Within ωB97X-D3(BJ), gaseous Ti(NEt2)4 (name: tetrakis(diethylamido)titanium) is found to have a shortest central atom–ligand distance d(Ti–N) of 1.895 angstrom, a longest centre–ligand distance r<sub>max</sub>(Ti–N) of 1.913 angstrom, a minimum N-Ti-N angle of 107 ° and a maximum N-Ti-N angle of 113 °.